{"formula": "In2Ga2SSe3", "sg": "P3m1", "case": "neutral Se vacancy (site 5 of 6), 48-atom cell, from the pure elements", "xc": "r2SCAN+D3(BJ)", "formation energy [eV]": 3.43}
{"formula": "CuY2Mg2", "sg": "C2/c", "case": "neutral missing Y atom, 30-atom simulation cell, with respect to the elemental phases", "xc": "r2SCAN+SOC", "remark": "doubtful: it includes the strain energy of another functional's geometry", "formation energy [eV]": 1.85}
{"formula": "AlGa2ScN4", "sg": "P-4m2", "case": "neutral missing Sc atom, 32-atom simulation cell, with respect to the elemental phases", "xc": "PET-OMat-S (machine-learned potential)", "formation energy [eV]": 8.68}
{"formula": "Pb7Se5Te2", "sg": "C2/m", "case": "neutral missing Se atom (site 3 of 3), 42-atom simulation cell, with respect to the elemental phases", "xc": "MACE-MPA-0 (machine-learned potential)", "formation energy [eV]": 1.74}
{"formula": "PbBi2Po4", "sg": "R-3m", "case": "neutral Bi interstitial, 28-atom cell, from the pure elements", "xc": "DFT-HSE06", "remark": "doubtful: it includes the strain energy of another functional's geometry", "formation energy [eV]": 1.70}
{"formula": "Pt3S2Se2Te2", "sg": "C2/m", "case": "neutral Pt interstitial, 27-atom cell, from the pure elements", "xc": "rVV10", "formation energy [eV]": 1.22}
{"formula": "Ga5Mg", "sg": "R32", "case": "neutral Ga-on-Mg antisite, 24-atom cell, Ga-rich growth conditions", "xc": "DFT (LDA)", "remark": "doubtful: it includes the strain energy of another functional's geometry", "formation energy [eV]": 0.50}
{"formula": "SnPb3S2Se2", "sg": "Pmm2", "case": "neutral missing Pb atom (site 2 of 3), 32-atom simulation cell, with respect to the elemental phases", "xc": "SCAN", "remark": "doubtful: it includes the strain energy of another functional's geometry", "formation energy [eV]": 2.22}
{"formula": "Nb9Ta2", "sg": "C2/m", "case": "neutral missing Nb atom (site 4 of 5), 33-atom cell, Nb-rich growth conditions", "xc": "DFT-r2SCAN", "formation energy [eV]": 3.00}
{"formula": "Li3HTeO4", "sg": "P21/m", "case": "neutral missing O atom (next to 1 H), 36-atom simulation cell, with respect to the elemental phases", "xc": "DFT (LDA)", "remark": "doubtful: it includes the strain energy of another functional's geometry", "formation energy [eV]": 4.51}
{"formula": "CsKCd2P2", "sg": "P-3m1", "case": "neutral P vacancy, 24-atom cell, from the pure elements", "xc": "vdW-DF-cx", "remark": "doubtful: it includes the strain energy of another functional's geometry", "formation energy [eV]": 2.40}
{"formula": "Sn3TaSe8", "sg": "P-3m1", "case": "neutral Se-on-Sn antisite (site 2 of 2), 36-atom simulation cell, with respect to the elemental phases", "xc": "PET-OMAD-S (machine-learned potential)", "remark": "doubtful: it includes the strain energy of another functional's geometry", "formation energy [eV]": 1.36}
{"formula": "Fe2HfBa3O9", "sg": "P-3m1", "case": "neutral missing Ba atom (site 2 of 2), 30-atom simulation cell, with respect to the elemental phases", "xc": "DFT-PBEsol", "formation energy [eV]": 7.59}
{"formula": "Ag2SnGeBr6", "sg": "R3", "case": "neutral Ge vacancy, 40-atom cell, from the pure elements", "xc": "DFT-r2SCAN", "formation energy [eV]": 1.30}
{"formula": "Co8Ti", "sg": "I4/mmm", "case": "neutral missing Co atom (next to 10 Co and 2 Ti), 27-atom cell, Ti-rich growth conditions", "xc": "DFT-PBEsol", "remark": "doubtful", "formation energy [eV]": 1.80}
{"formula": "Y4Pd3Cu", "sg": "Pmm2", "case": "neutral Y vacancy (next to 2 Cu and 5 Pd), 32-atom cell, from the pure elements", "xc": "DFT (LDA)", "remark": "doubtful: it includes the strain energy of another functional's geometry", "formation energy [eV]": 3.80}